When AsLi2Na (space group Fm-3m, No. 225) is calculated with r²SCAN, the stiffness matrix element C44 is 32.15 GPa, the Poisson's ratio ν_H in the Hill approximation is 0.199, the polycrystalline longitudinal sound velocity is 5.119 km s⁻¹, the polycrystalline shear wave velocity is 3.138 km s⁻¹ and the θ_D from the mean sound velocity is 405.2 K.